Computed values

| compound | case | method | remark | result |
|---|---|---|---|---|
| H loss from adsorbed SiH2I2 to give SiHI2* and H* on the Ni/Si termination of NiSi(111) after preadsorption of 8.6 CO/nm² | 1.16 nm² cell | harmonic transition-state theory on rev-vdW-DF2 | this method missed its lab check on clean surfaces' barriers; the surface itself rearranges; the layer rearranges into a higher form than its reference, and a lower one may exist; the barrier may be too low, as DFT didn't follow the whole path | log10(k_rev/s⁻¹) at 300 °C, per site at unit coverages 0.3; log₁₀ of the reaction probability per gas-surface collision at 300 °C, without blocking by the layer -17.1 |
| reaction SiCl* → Cl* + Si* on Ni-terminated δ-Ni2Si(100) (axes b < a < c) precovered with 15.3 Si per nm² | 1.05 nm² cell | harmonic transition-state theory on RPBE//rev-vdW-DF2 | the barrier may be too high, as the path starts above the reactants' lowest state | log10(k_rev/s⁻¹) at 300 °C, per site at unit coverages 4.3 |
| surface step Si3H8(ads) → SiH3SiH2(ads) + SiH3(ads) on Co/Si-terminated CoSi(100) with a preadsorbed Cl coverage of 8.5 nm⁻² | 1.17 nm² cell | harmonic transition-state theory on RPBE//rev-vdW-DF2 | the surface itself rearranges; the layer rearranges into a higher form than its reference, and a lower one may exist; no saddle, and the path may rise further | log10(k_rev/s⁻¹) at 300 °C, per site at unit coverages 13.1 |
| reaction Al(CH3CH(CH2)CH3)(EtCp)* → Al(CH3CH(CH2)CH3)* + (EtCp)* on Al-terminated NiAl(100) | - | harmonic transition-state theory on r2SCAN+rVV10//rev-vdW-DF2 | the same calculation in rev-vdW-DF2 missed its lab check on barriers; no saddle, as the path falls straight to the products | log10(k_rev/s⁻¹) at 300 °C, per site at unit coverages 1.3 |
| reaction Ir(EtCp)(cod)* → Ir(cyclo[CH2CH2CHCHCH2CHCHCH])(EtCp)* + H* on Ir(100) | cod: 1,5-cyclooctadiene | harmonic transition-state theory on optB88-vdW//rev-vdW-DF2 | the same calculation in rev-vdW-DF2 missed its lab check on barriers; an adsorbate's ring lies on the surface, and has nearly left its metal | log10(k_rev/s⁻¹) at 300 °C, per site at unit coverages -16.4 |
| reaction Rh(CH3C(O)CHC(CH2)O)(acac)2* → Rh(acac)2* + CH3C(O)CHC(CH2)O* on Rh(111) precovered with 23.5 B per nm² | 1.57 nm² cell, acac: acetylacetonate | harmonic transition-state theory on rev-vdW-DF2 | this method missed its lab check on clean surfaces' barriers; the surface itself rearranges; the layer rearranges into a higher form than its reference, and a lower one may exist; the layer has a lower arrangement that the search missed; counts from the reactant's rearranged layer; the search may have missed a lower arrangement of the layer | log10(k_rev/s⁻¹) at 300 °C, per site at unit coverages -14.0 |
| Al(CH3)3(a) + NiCl2(a) → Al(CH3)3Cl(a) + NiCl(a) on a Ni(111) surface | - | harmonic transition-state theory on r2SCAN+rVV10//rev-vdW-DF2 | the same calculation in rev-vdW-DF2 missed its lab check on barriers; a bond is so stretched that an adsorbate may be little more than its pieces; only an estimate, as no saddle converged | log10(k_rev/s⁻¹) at 300 °C, per site at unit coverages 10.0 |
| reaction Ru(cyclo[CH2CHCHCHCHCH])(cymene)* → Ru(cymene)* + cyclo[CH2CHCHCHCHCH]* on Ru(10-11) | cymene: p-cymene | harmonic transition-state theory on r2SCAN+rVV10//rev-vdW-DF2 | the same calculation in rev-vdW-DF2 missed its lab check on barriers; only an estimate, as no saddle converged | log10(k_rev/s⁻¹) at 300 °C, per site at unit coverages 7.8 |
| the reaction MoCp2Cl2* + B* → MoCp2Cl* + BCl* on Mo(110) | - | harmonic transition-state theory on RPBE//rev-vdW-DF2 | an adsorbate's ring lies on the surface, and has nearly left its metal; the barrier may be far too high, as the path may not begin at the reactant's lowest pose | log10(k_rev/s⁻¹) at 300 °C, per site at unit coverages -17.0 |
| the reaction Mo((CH3)3CNH)((CH3)3CN)N* + H* → Mo((CH3)3CN)N* + (CH3)3CNH2* on Mo/N-terminated β-Mo2N(001) | - | harmonic transition-state theory on rev-vdW-DF2 | this method missed its lab check on barriers; the program warned about an electronic state; the barrier may be far too high, as the path may not begin at the reactant's lowest pose; only an estimate, as no saddle converged | log10(k_rev/s⁻¹) at 300 °C, per site at unit coverages 5.8 |
| SiH3SiH2* dissociation to SiH3* and SiH2* on Si-precovered, Si-terminated Mo3Si(110) (14.8 added atoms/nm²) | 1.35 nm² cell | harmonic transition-state theory on rev-vdW-DF2 | this method missed its lab check on clean surfaces' barriers; the surface itself rearranges; an adsorbed state may be short-lived; the layer has a lower arrangement that the search missed | log10(k_rev/s⁻¹) at 300 °C, per site at unit coverages -0.1 |
| the reaction Si2H6* → SiH3SiH2* + H* on Si-terminated tetragonal MoSi2(112) precovered with 16.9 F per nm² | 1.24 nm² cell | harmonic transition-state theory on r2SCAN+rVV10//rev-vdW-DF2 | the same calculation in rev-vdW-DF2 missed its lab check on clean surfaces' barriers; the surface itself rearranges; the layer rearranges into a higher form than its reference, and a lower one may exist; the layer has a lower arrangement that the search missed; may include a further rebuilding of the surface | log10(k_rev/s⁻¹) at 300 °C, per site at unit coverages 7.2 |
| reaction TaCp(CO)2* → TaCp(CO)* + CO* on N-terminated ε-TaN(10-11) | - | harmonic transition-state theory on optB88-vdW//rev-vdW-DF2 | the same calculation in rev-vdW-DF2 missed its lab check on barriers | log10(k_rev/s⁻¹) at 300 °C, per site at unit coverages 8.5 |
| reaction ScCp2* + AlH3Cl* → ScHCp2* + AlH2Cl* on Al/Sc-terminated Al3Sc(111) | - | harmonic transition-state theory on RPBE//rev-vdW-DF2 | an adsorbate's ring lies on the surface, and has nearly left its metal; only an estimate, as no saddle converged | log10(k_rev/s⁻¹) at 300 °C, per site at unit coverages 7.9 |
| elementary step SiCl3OCH3* → SiCl2OCH3* + Cl* on the Si-terminated ZrSi2(021) surface, axes c < a < b | - | harmonic transition-state theory on rev-vdW-DF2 | this method missed its lab check on barriers; the saddle is mainly another motion than the bond's breaking | log10(k_rev/s⁻¹) at 300 °C, per site at unit coverages -5.7; log10 of the reactive uptake coefficient per gas-surface collision at T = 300 °C -3.6 |
| breakdown of RuH(PF3)2 already adsorbed on Al/Ru-terminated RuAl(110) into RuH(PF3)* and PF3* | - | harmonic transition-state theory on rev-vdW-DF2 | this method missed its lab check on barriers; a ligand is bound by another atom than usual | log10(k_rev/s⁻¹) at 300 °C, per site at unit coverages 2.9 |
| the reaction MoO(OH)Cl2* → MoO2Cl2* + H* on Si-terminated Mo5Si3(110) | - | harmonic transition-state theory on r2SCAN+rVV10//rev-vdW-DF2 | the same calculation in rev-vdW-DF2 missed its lab check on barriers | log10(k_rev/s⁻¹) at 300 °C, per site at unit coverages 2.9 |
| the reaction SiH4* → SiH3* + H* on Si-terminated PtSi(011) (axes b < a < c) precovered with 3.8 CH3 per nm² | 1.58 nm² cell | harmonic transition-state theory on RPBE//rev-vdW-DF2 | - | log10(k_rev/s⁻¹) at 300 °C, per site at unit coverages -3.9; log₁₀ of the reaction probability per gas-surface collision at 300 °C, without blocking by the layer -10.3 |
| surface reaction SiH4* → SiH3* + H* on silicon-terminated NbSi2(10-12) precovered with 7.8 CH3/nm² | 1.53 nm² cell | harmonic transition-state theory on RPBE//rev-vdW-DF2 | the surface itself rearranges; the layer rearranges into a higher form than its reference, and a lower one may exist; may include a further rebuilding of the surface | log10(k_rev/s⁻¹) at 300 °C, per site at unit coverages 7.1 |
| F transfer from adsorbed SiFCH3 to the Si/Ti-terminated C54-TiSi2(131) surface (unit cell with a < b < c) to give SiCH3* and F* | - | harmonic transition-state theory on rev-vdW-DF2 | this method missed its lab check on barriers; no saddle, as the path falls straight to the products; a reactant or product has no intact minimum | log10(k_rev/s⁻¹) at 300 °C, per site at unit coverages 7.8 |
| the reaction Hf(NH3)CpCl3* → HfCpCl3* + NH3* on Hf/N-terminated HfN(100) | - | harmonic transition-state theory on RPBE//rev-vdW-DF2 | the barrier may be far too high, as the path may not begin at the reactant's lowest pose | log10(k_rev/s⁻¹) at 300 °C, per site at unit coverages 4.7 |
| HI(ads) → H(ads) + I(ads) on NiSi2(111) (Si termination) with 6.9 I nm⁻² preadsorbed | 1.15 nm² cell | harmonic transition-state theory on optB88-vdW//rev-vdW-DF2 | the same calculation in rev-vdW-DF2 missed its lab check on clean surfaces' barriers | log10(k_rev/s⁻¹) at 300 °C, per site at unit coverages 2.2 |
| reaction Ru(chd)(CO)* → Ru(chd)* + CO* on Ru/Si-terminated CsCl-type RuSi(110) precovered with 14.4 Si per nm² | 0.97 nm² cell, chd: 1,3-cyclohexadiene | harmonic transition-state theory on optB88-vdW//rev-vdW-DF2 | the same calculation in rev-vdW-DF2 missed its lab check on clean surfaces' barriers; the surface itself rearranges; an adsorbed state may be short-lived; the saddle has no imaginary mode on a rigid slab | log10(k_rev/s⁻¹) at 300 °C, per site at unit coverages 3.6 |
| the reaction SiH3Cl* → SiH3* + Cl* on Si-terminated tetragonal WSi2(112) precovered with 4.0 N(CH3)2 per nm² | 1.24 nm² cell | harmonic transition-state theory on RPBE//rev-vdW-DF2 | the barrier may be too high, as the path starts above the reactants' lowest state | log10(k_rev/s⁻¹) at 300 °C, per site at unit coverages -10.1; log₁₀ of the reaction probability per gas-surface collision at 300 °C, without blocking by the layer -28.3 |
| reaction H2* → 2 H* on Al/Co-terminated CoAl(110) precovered with 14.3 Al per nm² | 0.91 nm² cell | harmonic transition-state theory on rev-vdW-DF2 | this method missed its lab check on clean surfaces' barriers | log10(k_rev/s⁻¹) at 300 °C, per site at unit coverages 0.0; log10 of the reactive uptake coefficient per gas-surface collision at T = 300 °C -6.9 |
| the reaction TaF5* → TaF4* + F* on Si-terminated TaSi2(10-12) precovered with 15.7 Si per nm² | 1.53 nm² cell | harmonic transition-state theory on optB88-vdW//rev-vdW-DF2 | the same calculation in rev-vdW-DF2 missed its lab check on clean surfaces' barriers; the surface itself rearranges; the layer rearranges into a lower form than its reference; the layer has a lower arrangement that the search missed; the layer is metastable | log10(k_rev/s⁻¹) at 300 °C, per site at unit coverages 12.0 |